HSE06 ΔSCF on r2SCAN+rVV10 geometries run on bare m-HfO2(001) surface, surface Hf atom (bonded to 4 O, and to 2 F of the adsorbate; 0.8 Å below the adsorbate-free surface's top heavy atom) beside reacted WF6 (split into F5OW (with O from the slab, on Hf) and F (on Hf)), at a coverage of 0.95/nm² (remark: its lab check passed, but had no case like this; the surface is metastable, as it has a lower form; other products may be lower; less sure for a transition metal in a compound) finished: Hf 4f7/2 core-level shift with respect to the substrate line = 0.29 eV